Calculated properties

bare anatase TiO2(101), ordered monolayer of the carboxylic acid C3H6O2 (R-COOH → RCOO* + H*, R = ethyl, H* on a surface anion), 2.58 molecules per nm², 1 per cell by r²SCAN+rVV10 on rev-vdW-DF2 geometries (remark: not checked against measurements) => ΔE_rxn per molecule (vs uncoated surface + gas, negative if favourable) -1.60 eV